First-principles data

Ti₆C₅O (C2/m), neutral vacant carbon site (VC) (site 3 of 3), supercell size: 36 atoms / HSE / density of states within about 0.4 eV of the Fermi level: 0.201 states/eV per atom
ZnCu₂SiS₂Te₂ (Fmm2) / r²SCAN / electron effective mass: 0.30 electron masses